Calculated properties

## YAgSn (P-6m2)
optB86b-vdW results
density of states within about 0.4 eV of the Fermi level: 0.404 states/eV per atom

## PtAgC4N4 (Cmcm), on the lattice of NiAgC4N4
rVV10 results
density of states within about 0.4 eV of the Fermi level: 0.278 states/eV per atom

## Zr3CoAu5Al3 (Imm2, #44)
PBEsol results
density of states within about 0.4 eV of the Fermi level: 0.377 states/eV per atom

## W2Ti4C5Si (P3m1, #156), lattice parameters set to W2Mo4C5Si values
AM05 results
density of states within about 0.4 eV of the Fermi level: 0.551 states/eV per atom